Calculated properties

compound; space group; system; functional; remark; result
zinc-blende GaAs; F-43m; B on Ga's site next to a vacancy of Ga, charge -2, spin 1/2, about Cs symmetry, nucleus: Ga with 4 As at 2.45 to 2.49 Å, 5.76 Å from the atom with the most spin; DD-PBE0 on HSE06 geometries; -; Voronoi spin population of the atom 0.017 electrons
gallium phosphide (GaP); -; P_Ga, charge -1, spin 1/2, about C3v symmetry, nucleus: Ga with 4 P at 2.32 to 2.38 Å, 4.66 Å from the atom with the most spin, mean of 3 alike; r2SCAN on HSE06 geometries; -; Voronoi spin population of the atom 0.002 electrons
monoclinic zirconia; P2₁/c; (C_O + Mg_Zr) complex, charge -1, spin 1/2, on the O site with 3 Zr at a mean 2.09 Å, about C1 symmetry, nucleus: Zr with 6 O at 2.05 to 2.29 Å and 1 C at 2.61 Å, 2.61 Å from the atom with the most spin; PBEsol on HSE06 geometries; this charge is never the stable one; Voronoi spin population of the atom 0.092 electrons
indium phosphide (InP); -; P_In, charge +1, spin 1/2, about C3v symmetry, nucleus: In with 4 P at 2.55 to 2.57 Å, 2.57 Å from the atom with the most spin, mean of 3 alike; PBEsol on HSE06 geometries; its structure isn't quite that of the measured centre; Voronoi spin population of the atom 0.017 electrons
zircon-type ZrSiO₄; -; (La_Zr + Y_Zr) complex, charge 0, spin 1, about C1 symmetry, nucleus: Si with 4 O at 1.60 to 1.62 Å, 6.5 Å from the atom with the most spin; PBEsol on HSE06 geometries; the defect's images may have set the spin's place; Voronoi spin population of the atom -0.009 electrons
ordered Hf₀.₅Zr₀.₅O₂; Pc; (Ta_Hf + V_O) complex, polar orthorhombic phase, Hf and Zr in alternate (001) planes, charge 0, spin 1/2, on the O site with 2 Hf and 2 Zr at a mean 2.19 Å, about C1 symmetry, nucleus: Zr with 6 O at 2.07 to 2.36 Å, 3.27 Å from the atom with the most spin; hybrid DFT (HSE06); -; "Voronoi spin population of the atom 0.057 electrons; s-orbital spin population in the atom's PAW sphere 0.003 electrons; atomic d spin population ρd (PAW sphere) 0.037 electrons"
m-hafnium oxide; -; (S_O + Ta_Hf) complex, charge -1, spin 1, on the O site with 3 Hf at a mean 2.08 Å, about C1 symmetry, nucleus: Hf with 6 O at 2.03 to 2.26 Å and 1 S at 2.53 Å, 3.49 Å from the atom with the most spin; r2SCAN on HSE06 geometries; -; Voronoi spin population of the atom 0.017 electrons
diamond (carbon); -; (Be_C + Hᵢ) complex, charge 0, spin 1/2, about Cs symmetry, nucleus: C with 4 C at 1.50 to 1.56 Å, 1.5 Å from the atom with the most spin; r2SCAN on HSE06 geometries; probably depends on the cell's size; Voronoi spin population of the atom 0.009 electrons
3C-silicon carbide; F4̄3m; Rh_Si, 3C polytype, charge -1, spin 1, about Cs symmetry, nucleus: C with 4 Si at 1.88 to 1.90 Å, 4.76 Å from the atom with the most spin, mean of 4 alike, the higher in isotropic coupling's size of 2 such; r2SCAN on HSE06 geometries; the ground state is unsure; Voronoi spin population of the atom 0.009 electrons
hexagonal lanthanum oxide; P3̄m1; Mn_La, charge -1, spin 5/2, about C3v symmetry, nucleus: La with 7 O at 2.39 to 2.73 Å, 5.83 Å from the atom with the most spin, mean of 3 alike; DD-PBE0 on HSE06 geometries; -; Voronoi spin population of the atom 0.001 electrons
α-alumina; R3̄c; (Zr_Al + Hᵢ) complex, charge -2, spin 1, about C3 symmetry, nucleus: Al with 6 O at 1.84 to 1.98 Å, 4.77 Å from the atom with the most spin, mean of 3 alike; PBEsol on HSE06 geometries; not a gapped ground state in this method; Voronoi spin population of the atom 0.004 electrons
silicon (Si); -; (Pt_Si + Sb_Si) complex, charge 0, spin 1/2, about Cs symmetry, nucleus: Si with 3 Si at 2.33 to 2.35 Å and 1 Sb at 2.53 Å, 4.07 Å from the atom with the most spin; r2SCAN on HSE06 geometries; -; Voronoi spin population of the atom 0.035 electrons
β-silicon nitride; P6₃/m; Irᵢ, charge -2, spin 1/2, about C3h symmetry, nucleus: Si with 4 N at 1.72 to 1.74 Å, 6.05 Å from the atom with the most spin, mean of 6 alike; PBEsol on HSE06 geometries; this charge is never the stable one; Voronoi spin population of the atom 0.000 electrons
hafnium silicate (HfSiO₄); I4₁/amd; (Al_Si + Hᵢ) complex, charge +1, spin 1/2, about C1 symmetry, nucleus: Si with 4 O at 1.62 to 1.63 Å, 3.43 Å from the atom with the most spin; hybrid DFT (HSE06); -; "Voronoi spin population of the atom -0.001 electrons; p-orbital spin population in the atom's PAW sphere -0.001 electrons"
gallium nitride (GaN); -; (Mn_Ga + Sc_Ga) complex, charge +1, spin 3/2, about Cs symmetry, nucleus: Mn with 4 N at 1.85 to 1.96 Å, part of the defect and with the most spin; r2SCAN on HSE06 geometries; -; Voronoi spin population of the atom 2.851 electrons
zinc-blende Si₀.₅Ge₀.₅; -; (P_Ge + Sb_Si) complex, an ordered alloy, charge +1, spin 1/2, about C3v symmetry, nucleus: Ge with 4 Si at 2.39 to 2.40 Å, 8.19 Å from the atom with the most spin, mean of 3 alike; hybrid DFT (HSE06); -; "Voronoi spin population of the atom 0.014 electrons; s-orbital spin population in the atom's PAW sphere 0.003 electrons; p-orbital spin population in the atom's PAW sphere 0.005 electrons"